Computed values

SrPdPt4 (space group No. 187) by GGA-PBEsol -> mass per unit volume 14.78 g/cm^3, mean nearest-neighbour distance 2.749 angstrom, lattice parameter a 5.383 angstrom, unit cell dimension c 4.362 angstrom, average bond length from Pt to its 6 closest atoms 2.681 angstrom, average bond length from Pd to its 6 closest atoms 2.677 angstrom
vacancy-ordered double perovskite rubidium hexachlorotitanate (space group No. 225) by r²SCAN -> mass per unit volume 2.883 g/cm^3, mean nearest-neighbour distance 2.613 angstrom, lattice parameter a 9.980 angstrom, average bond length from Rb to its 12 closest atoms 3.532 angstrom [measured: density = 2.92 g/cm³ (298 K), a = 9.94 Å (K2PtCl6 type (J1_1))]
Lu2VAsS8 (space group No. 119) by r²SCAN -> mass per unit volume 4.292 g/cm^3, mean nearest-neighbour distance 2.260 angstrom, lattice parameter a 8.807 angstrom, unit cell dimension c 7.306 angstrom, average bond length from V to its 4 closest atoms 2.137 angstrom, average bond length from As to its 4 closest atoms 2.183 angstrom
AlInN2 (space group P-4m2) by GGA-PBEsol -> mass per unit volume 5.518 g/cm^3, mean nearest-neighbour distance 1.977 angstrom, average bond length from In to its 4 closest atoms 2.136 angstrom, average bond length from Al to its 4 closest atoms 1.924 angstrom
Co2RuNi2Si10 (space group Imm2) by GGA-PBE -> mass per unit volume 5.078 g/cm^3, mean nearest-neighbour distance 2.332 angstrom, lattice parameter a 3.811 angstrom, unit-cell parameter b 5.505 angstrom, unit cell dimension c 19.24 angstrom, average bond length from Co to its 8 closest atoms 2.325 angstrom
TiCl4 (space group P2/c) by PBE+D3(BJ) -> mass per unit volume 2.561 g/cm^3, mean nearest-neighbour distance 2.258 angstrom, lattice parameter a 6.091 angstrom, unit-cell parameter b 7.184 angstrom, unit cell dimension c 5.910 angstrom, lattice parameter β (conventional cell) 108.0 ° [measured: TiCl4 (phase not stated): density = 2.06 g/cm³ (194 K)]
Ge5C3 (space group P-43m) by GGA-PBE -> mass per unit volume 5.598 g/cm^3, mean nearest-neighbour distance 2.104 angstrom, lattice parameter a 4.910 angstrom, average bond length from C to its 4 closest atoms 2.078 angstrom, average bond length from Ge to its 4 closest atoms 2.162 angstrom
CsInF3 (space group No. 225) by DFT-LDA -> mass per unit volume 5.308 g/cm^3, mean nearest-neighbour distance 2.343 angstrom, lattice parameter a 9.136 angstrom, average bond length from In to its 6 closest atoms 2.284 angstrom